DFT results

CuAl3As2Se2 (P-4m2), Sn substituting for Al (next to 2 As and 2 Se), 1 in 12 by r²SCAN -> theoretical maximum bandgap in the neighbourhood of the Fermi energy 0.256 eV, theoretical gap between the highest occupied and lowest unoccupied levels 0.000 eV
In2S3, Cl on the S site (Cl(S)) (site 3 of 3) in a sheet, 1 in 12 by DFT-LDA -> theoretical maximum bandgap in the neighbourhood of the Fermi energy 1.393 eV, theoretical gap between the highest occupied and lowest unoccupied levels 0.000 eV